First-principles data

Compound	Space group	Theory	DOS at the Fermi level [per eV per atom]
La5Cu4GaAl15	I4mm	DFT-r2SCAN	0.22
HfRhCu4	F-43m	DFT-r2SCAN	0.74
ScTiCu4Al2	P4/mmm	DFT-r2SCAN	0.25
Ba3Zn2Al4	C2/m	DFT-r2SCAN	0.46
Ti4V2Ga3	C2/m	DFT-r2SCAN	0.71
Ag3SF6	Cmc21	r²SCAN+rVV10	0.030
Y3NiIn3Ge2	P-62m	DFT-r2SCAN	0.49
Fe2RhPt	Pmmm	DFT-r2SCAN	0.54